We ran r²SCAN on a Ga atom (bonded to 4 O; 3.78 Å from the defect) at interstitial H (charge +1; as a hydroxyl; nearest metals Ga at 2.4 Å, Ga at 2.4 Å, Zn at 2.6 Å, Zn at 2.7 Å and In at 2.8 Å) in amorphous In-Ga-Zn oxide (In:Ga:Zn = 1:2:1) (remark: not checked against measurements; a learned potential made the glass; without the cell's charged background, about 0.2 eV higher per unit of positive charge; with the core hole its sign may differ) and found that its initial-state Ga 1s binding-energy shift (relative to its element's mean in the defect-free film) is 0.14 eV and its initial-state Ga 1s binding-energy shift (relative to the same atom without the defect) is 0.06 eV. When a Ga atom (bonded to 4 O; 2.76 Å from the defect) at an O vacancy (charge +2; the missing O was bonded to 3 Ga; nearest metals Ga at 2.2 Å, Ga at 2.4 Å, Ga at 2.5 Å, Ga at 2.5 Å and Ga at 2.8 Å) in amorphous Ga-Zn-O with Ga:Zn = 5:1 is calculated with r²SCAN (remark: not checked against measurements; a learned potential made the glass; includes a lasting rearrangement of the glass; without the cell's charged background, about 0.2 eV higher per unit of positive charge; with the core hole its sign may differ), the initial-state Ga 1s binding-energy shift (relative to its element's mean in the defect-free film) is -0.05 eV and the initial-state Ga 1s binding-energy shift (relative to the same atom without the defect) is -0.02 eV. We ran r²SCAN on a Ga atom (bonded to 4 O and 1 H; to 4 O without the defect; 1.79 Å from the defect) at an O vacancy holding one H (charge -1; as H on metal; the missing O was bonded to 3 Ga; nearest metals Ga at 1.8 Å, Ga at 1.8 Å, Ga at 2.6 Å, Ga at 3.4 Å and Ga at 3.5 Å) in amorphous In-Ga oxide (In:Ga = 1:5) (remark: not checked against measurements; a learned potential made the glass; metals trap two of the electrons, and in HSE06 such forms are almost never as stable as charge +1; includes a lasting rearrangement of the glass; without the cell's charged background, about 0.2 eV higher per unit of positive charge; with the core hole its sign may differ) and found that its initial-state Ga 1s binding-energy shift (relative to its element's mean in the defect-free film) is 0.52 eV and its initial-state Ga 1s binding-energy shift (relative to the same atom without the defect) is 0.04 eV. When a Ga atom (bonded to 5 O; 3.58 Å from the defect) at an O vacancy (charge +2; the missing O was bonded to 2 In and 1 Ga; nearest metals In at 2.3 Å, Ga at 2.7 Å, In at 2.8 Å, Ga at 3.1 Å and Ga at 3.3 Å) in amorphous In-Ga-Zn oxide (In:Ga:Zn = 1:4:1) is calculated with r²SCAN (remark: not checked against measurements; a learned potential made the glass; without the cell's charged background, about 0.2 eV higher per unit of positive charge; with the core hole its sign may differ), the initial-state Ga 1s binding-energy shift (relative to its element's mean in the defect-free film) is -0.41 eV and the initial-state Ga 1s binding-energy shift (relative to the same atom without the defect) is 0.05 eV. We ran r²SCAN on a Ga atom (bonded to 4 O; 3.36 Å from the defect) at an O vacancy with one H 2.2 Å away (charge -1; as H on metal; the missing O was bonded to 3 In and 1 Ga; the metals nearest to the vacant site are Ga at 1.6 Å, In at 2.2 Å, In at 2.5 Å, In at 2.5 Å and Ga at 3.4 Å) in amorphous 2:1:2 indium-gallium-zinc oxide (remark: not checked against measurements; a learned potential made the glass; it may ionize in a larger cell; metals trap two of the electrons, and in HSE06 such forms are almost never as stable as charge +1; without the cell's charged background, about 0.2 eV higher per unit of positive charge; with the core hole its sign may differ) and found that its initial-state Ga 1s binding-energy shift (relative to its element's mean in the defect-free film) is -0.41 eV and its initial-state Ga 1s binding-energy shift (relative to the same atom without the defect) is -0.27 eV. When a Ga atom (bonded to 4 O; 3.60 Å from the defect) at an O vacancy with one H 2.5 Å away (charge -1; as H on metal; the missing O was bonded to 1 In and 2 Zn; the metals nearest to the vacant site are Zn at 1.2 Å, In at 1.9 Å, Zn at 2.8 Å, Ga at 3.1 Å and Ga at 3.4 Å) in low-density a-InGaZnO$_{4}$ (ρ = 5.24 g/cm³) is calculated with r²SCAN (remark: not checked against measurements; a learned potential made the glass; metals trap two of the electrons, and in HSE06 such forms are almost never as stable as charge +1; without the cell's charged background, about 0.2 eV higher per unit of positive charge; with the core hole its sign may differ), the initial-state Ga 1s binding-energy shift (relative to its element's mean in the defect-free film) is 0.50 eV and the initial-state Ga 1s binding-energy shift (relative to the same atom without the defect) is 0.08 eV. We ran r²SCAN on a Ga atom (bonded to 4 O; 2.16 Å from the defect) at an O vacancy (charge +2; the missing O was bonded to 2 Ga and 1 Zn; nearest metals Zn at 1.6 Å, Ga at 2.2 Å, Ga at 2.6 Å, Zn at 3.2 Å and Ga at 3.3 Å) in amorphous Ga-Zn oxide (Ga:Zn = 1:1) (remark: not checked against measurements; a learned potential made the glass; includes a lasting rearrangement of the glass; without the cell's charged background, about 0.2 eV higher per unit of positive charge; with the core hole its sign may differ) and found that its initial-state Ga 1s binding-energy shift (relative to its element's mean in the defect-free film) is 0.84 eV and its initial-state Ga 1s binding-energy shift (relative to the same atom without the defect) is 0.42 eV. When a Ga atom (bonded to 4 O; 2.45 Å from the defect) at interstitial H (charge +1; as a hydroxyl; nearest metals In at 2.4 Å, Ga at 2.4 Å, Ga at 2.5 Å, In at 2.6 Å and In at 3.8 Å) in amorphous In-Ga-O with In:Ga = 1:1 is calculated with r²SCAN (remark: not checked against measurements; a learned potential made the glass; without the cell's charged background, about 0.2 eV higher per unit of positive charge; with the core hole its sign may differ), the initial-state Ga 1s binding-energy shift (relative to its element's mean in the defect-free film) is 0.30 eV and the initial-state Ga 1s binding-energy shift (relative to the same atom without the defect) is 0.28 eV. When a Ga atom (bonded to 4 O; 3.98 Å from the defect) at an O vacancy (charge +2; the missing O was bonded to 4 In; nearest metals In at 2.2 Å, In at 2.6 Å, In at 2.7 Å, In at 3.1 Å and In at 3.6 Å) in amorphous 3:1:1 indium-gallium-zinc oxide is calculated with r²SCAN (remark: not checked against measurements; a learned potential made the glass; without the cell's charged background, about 0.2 eV higher per unit of positive charge; with the core hole its sign may differ), the initial-state Ga 1s binding-energy shift (relative to its element's mean in the defect-free film) is 0.41 eV and the initial-state Ga 1s binding-energy shift (relative to the same atom without the defect) is 0.05 eV. When a Ga atom (bonded to 4 O; to 5 O without the defect; 2.20 Å from the defect) at an O vacancy holding one H (charge +1; as H on metal; the missing O was bonded to 1 In and 2 Ga; nearest metals Ga at 1.7 Å, Ga at 2.2 Å, In at 2.3 Å, In at 3.0 Å and Zn at 3.4 Å) in amorphous 2:1:1 indium-gallium-zinc oxide is calculated with r²SCAN (remark: not checked against measurements; a learned potential made the glass; without the cell's charged background, about 0.2 eV higher per unit of positive charge; with the core hole its sign may differ), the initial-state Ga 1s binding-energy shift (relative to its element's mean in the defect-free film) is -0.05 eV and the initial-state Ga 1s binding-energy shift (relative to the same atom without the defect) is 0.25 eV. When a Ga atom (bonded to 4 O; 3.94 Å from the defect) at interstitial H (charge -1; as a hydroxyl; nearest metals Ga at 2.4 Å, Ga at 2.5 Å, In at 2.6 Å, In at 2.7 Å and Zn at 3.2 Å) in amorphous In-Ga-Zn oxide (In:Ga:Zn = 3:1:2) is calculated with r²SCAN (remark: not checked against measurements; a learned potential made the glass; it may ionize in a larger cell; metals trap two of the electrons, and in HSE06 such forms are almost never as stable as charge +1; without the cell's charged background, about 0.2 eV higher per unit of positive charge; with the core hole its sign may differ), the initial-state Ga 1s binding-energy shift (relative to its element's mean in the defect-free film) is -0.06 eV and the initial-state Ga 1s binding-energy shift (relative to the same atom without the defect) is -0.05 eV. When a Ga atom (bonded to 4 O; 2.64 Å from the defect) at an O vacancy with one H 2.2 Å away (charge -1; as H on metal; the missing O was bonded to 2 Ga and 1 Zn; the metals nearest to the vacant site are Ga at 1.2 Å, Zn at 1.9 Å, Ga at 2.4 Å, Ga at 2.7 Å and Zn at 3.1 Å) in amorphous Ga-Zn-O with Ga:Zn = 2:1 is calculated with r²SCAN (remark: not checked against measurements; a learned potential made the glass; metals trap two of the electrons; without the cell's charged background, about 0.2 eV higher per unit of positive charge; with the core hole its sign may differ), the initial-state Ga 1s binding-energy shift (relative to its element's mean in the defect-free film) is -0.10 eV and the initial-state Ga 1s binding-energy shift (relative to the same atom without the defect) is -0.32 eV.